At the r²SCAN level, tetragonal La2ScAu3Al4 [P-4m2] shows an electron occupation of the 5d subshell per gold atom of 9.5, a gold 5d band centre (filled states only, Fermi level at zero) of -5.29 eV, an electron occupation of the 3p subshell per aluminum atom of 2.4 and an aluminum 3p band centre (filled states only, Fermi level at zero) of -2.49 eV.
According to r²SCAN, tetragonal Ba2Pd3AgGa4 [P-4m2] has a reflectance dip wavelength of 650 nm and a reflectance at the dip of 68 %.
At the r²SCAN level, CuMnVS4 [Imma] shows a net spin moment of 0.71 μ_B/atom.
At the r²SCAN level, triclinic Ba2Sr8Ni [P-1] shows a heat of formation of 0.00 eV/atom.
At the r²SCAN level, monoclinic Ca2La3Sn4 [P2_1/c] shows a magnitude of the spin contribution to the lanthanum magnetic moment in the presence of SOC of 0.10 μ_B and a net spin moment μS from a spin-orbit calculation of 0.85 μB per formula unit.
According to r²SCAN, monoclinic Na3Hg2RhO6 [C2/m] has an average volume per atom of 12.8 Å3/atom.
At the HSE level, orthorhombic KLaF4 [Pnma] shows a calculated energy gap of 9.36 eV.
At the r²SCAN+rVV10 level, Sr8IrAg2 [C2/m] shows an average volume per atom of 43.3 Å3/atom.
At the r²SCAN+rVV10 level, triclinic C5H4LiNO3S [P-1] shows an electron occupation of the 2p subshell per carbon atom of 2.9, an occupied C 2p band center relative to the valence band maximum of -4.22 eV, an electron occupation of the 2p subshell per oxygen atom of 4.9, an occupied O 2p band center relative to the valence band maximum of -2.57 eV, an electron occupation of the 2p subshell per nitrogen atom of 3.7 and an occupied N 2p band center relative to the valence band maximum of -3.04 eV.
According to r²SCAN, tetragonal ScFeRuP2 [I-4m2] has a ⟨ε2^inter⟩ (800–2500 nm) of 26.
At the r²SCAN+rVV10 level, orthorhombic In4SnS7 [Pmn2_1] shows an In–S nearest-neighbor distance of 2.40 Å and a Sn–S nearest-neighbor distance of 2.66 Å.
At the HSE level, monoclinic Cs2UI5Br [Cm] shows a maximum magnitude of the atomic-sphere moment μ(U) of 1.95 μ_B.